DFT results

| Crystal | Space group | Functional | Remark | m$_{e}$* [m_e] |
|---|---|---|---|---|
| ZrSe2S6 | C2/m | rVV10 | doubtful | 0.26 |
| tetragonal K$_{4}$H$_{3}$F | I4/mmm | DFT-PBEsol | - | 0.80 |
| rhombohedral CdMgSrAs$_{2}$O$_{8}$ | R3 | AM05 | - | 0.35 |
| tetragonal barium scandium silver oxide (Ba$_{2}$ScAgO$_{4}$) | P4/mmm | DFT-r2SCAN | - | 1.54 |
| Ag2NaTa3O9 | P-3m1 | r2SCAN+D3(BJ)-ATM | doubtful | 0.44 |
| Li2BaCaAs2 | P-3m1 | optB88-vdW | - | 0.42 |
| monoclinic La$_{4}$S$_{4}$TeSe | C2/m | DFT-r2SCAN | - | 0.74 |
| orthorhombic radium strontium oxide (Ra$_{3}$SrO$_{4}$) | Cmmm | mBJ | - | 0.59 |
| rhombohedral lithium calcium silver iodide (LiCa$_{2}$AgI$_{6}$) | R3 | DFT-r2SCAN | - | 0.49 |
| orthorhombic Al$_{2}$S$_{2}$Se | Imm2 | PBEsol+D3 | - | 0.40 |
| Na2HfBr6 | C2/m | DFT-r2SCAN | doubtful | 1.65 |
| orthorhombic AlIn$_{3}$AsSb$_{3}$ | Amm2 | HSE12s | - | 0.04 |